formula & space group & theory & remark & enthalpy of formation [eV/atom] \\
\hline
GeSnO$_3$ & Pm$\bar{3}$m & DFT-PBEsol & - & -1.07 \\
AlCuPtAs & Pmn2$_1$ & MACE-MPA-0 (machine-learned potential) & doubtful: it relaxed to a cell whose proportions differ from the given one's by over 8% & -0.35 \\
ordered NiGe$_{0.5}$Si$_{0.5}$ & Pmm2 & PET-OMat-S (machine-learned potential) & - & -0.30 \\
ordered MoSe$_{0.5}$Te$_{1.5}$ & P3m1 & optB88-vdW & - & -0.30 \\
TiGe & P4/nmm & vdW-DF2 & doubtful: it includes the strain energy of another functional's geometry & -0.10 \\
Ca$_3$GeS & Pm$\bar{3}$m & DFT-PBE & - & -0.94 \\
CoHfSi & F$\bar{4}$3m & DFT-r2SCAN & - & -0.55 \\
CdGeN2 & R3m & PET-MAD-S 1.6 (machine-learned potential) & - & 0.20 \\
YLuSi2O7 & C2/c & WC & doubtful: it includes the strain energy of another functional's geometry & -3.25 \\
MgZn2S2Se & P3m1 & DFT-PBE & - & -0.92 \\
BiCuH$_4$ & Cmmm & DFT-PBE & - & 0.51 \\
ordered CuGa$_{0.5}$Al$_{0.5}$S$_2$ & I$\bar{4}$ & DFT (LDA) & - & -0.80 \\